Computed values

Formula & Symmetry & System & Method & Result & experiment \\
\hline
InAlAs$_{2}$ & P-3m1 & - & DFT (PBEsol) & average DOS within approximately ±0.2 eV of the Fermi level 0.452 states/eV per atom & - \\
hexagonal diamond Si & P63/mmc & -0.75% biaxial strain in the (0001) plane & DFT (PBEsol) & lattice parameter a 3.797 Å; cell parameter along the c axis 6.344 Å; mass per unit volume 2.355 g/cm^3; mean distance to the closest neighbouring atom 2.337 Å; shortest bond length from Si to its first coordination sphere 2.337 Å; d$_{max}$ from Si to its first coordination shell 2.363 Å & unstrained Si (Si(IV), hexagonal hP4, P63/mmc): a = 3.8, c = 6.28 Å (293 K, metastable phase); unstrained Si (diamond, Fd-3m): density = 2.328 g/cm³ (298 K) \\
Cu2HfVO4 & P4/mmm & at 16 GPa & SevenNet-l3i5 (machine-learned potential) & average volume per atom 9.9 A^3/atom & - \\
NbWS4 & Cm & - & GFN1-xTB (tight binding) & average volume per atom 16.3 A^3/atom & - \\
Zn$_{2}$Au & I4/mmm & ε_[110] = +0.75%, uniaxial & vdW-DF-cx & average DOS within approximately ±0.2 eV of the Fermi level 0.236 states/eV per atom; average Fermi velocity 12.05 10⁵ m/s & - \\
NiHfSi & F-43m & - & SevenNet-0 (machine-learned potential) & K$_{0}$ 152 GPa & - \\
ZnAl2ZrN4 & Pm & - & DFT (PBEsol) & average volume per atom 11.9 A^3/atom & - \\
MgAg$_{7}$ & P-6m2 & using the Li$_{7}$Mg cell parameters & DFT (PBEsol) & mean distance to the closest neighbouring atom 3.026 Å; mean bond length between the Ag site and its 12 nearest neighbours 3.058 Å & - \\
WSeTe & - & sheet, +1% biaxial strain in its plane & HSE06@PBE & calculated smallest direct gap 1.677 eV & - \\
Cu$_{3}$AgCo$_{4}$ & I4/mmm & - & r²SCAN+rVV10 & total magnetic moment per atom 0.93 μB per atom & - \\
Al$_{2}$KRbF$_{8}$ & Cmmm & - & r²SCAN+rVV10 & lowest optical phonon frequency at Γ (imaginary shown as negative) -36.58 cm^-1 & - \\
La2ScHf & Pmm2 & - & PET-OMat-S (machine-learned potential) & lowest optical phonon frequency at Γ (imaginary shown as negative) 18.36 cm^-1 & - \\
HfMoSi & Pnma & +6.75% shear strain between [010] and [001] & LAK & average DOS within approximately ±0.4 eV of the Fermi level 0.375 states/eV per atom & - \\
Zr$_{3}$CN$_{2}$ & C2/m & - & PET-OMAD-S (machine-learned potential) & average volume per atom 12.1 A^3/atom & - \\
InGa4P5 & Imm2 & +1.5% uniaxial strain along [100] & WC & m$_{e}$* 0.08 mₑ & - \\
AuLiS & Fddd & +2% equibiaxial strain in (100) & DFT-LDA & calculated smallest direct gap 1.054 eV & - \\